Compound & Space group & System & lab value & Theory & Result \\
\hline
GaTeCl & Pnnm, No. 58 & - & GaTeCl (phase not stated): density = 4.17 g/cm³ & r2SCAN+rVV10 & density ρ 4.49 g/cm^3; energy above the lowest-energy combination of other phases -53 meV atom⁻¹; cohesive energy per atom 3.16 eV atom⁻¹ \\
NiCu2AgAuAl2 & P4/nmm & (001) surface, slab: large & - & the study of adsorption in BEEF-vdW (on RPBE's structures) & BEEF-vdW error estimate for E$_{ads}$(O) 0.26 eV \\
Ni$_2$AgO$_4$ (1 1 $\bar{2}$) & P2/m, No. 10 & - & - & DFT (r2SCAN) & work function Φ 6.15 eV \\
AgY$_2$RbSe$_4$ & Cmcm, No. 63 & - & - & r2SCAN+rVV10 & magnetic moment per atom 0.00 μB/atom \\
Ba$_2$P & R$\bar{3}$m, No. 166 & - & - & DFT (r2SCAN) & density ρ 3.41 g/cm^3; energy above the lowest-energy combination of other phases -6 meV atom⁻¹; cohesive energy per atom 3.53 eV atom⁻¹; total density of states (TDOS) at E$_F$ 0.29 per eV per atom \\
AgIn3Te2Se3 & P1 & - & - & r2SCAN+rVV10 & B$_0$ 34 GPa \\
Ga$_2$Ti$_3$N$_2$ & P$\bar{3}$m1, No. 164 & NSP calculation & - & DFT (r2SCAN) & E$_{form}$ -1.29 eV atom⁻¹ \\
SrGeO$_3$ & P$\bar{1}$, No. 2 & - & SrGeO3 (triclinic, P-1): density = 4.47 g/cm³ (direct density measurement) & DFT (r2SCAN) & density ρ 4.26 g/cm^3; energy above the lowest-energy combination of other phases 26 meV atom⁻¹; cohesive energy per atom 5.34 eV atom⁻¹ \\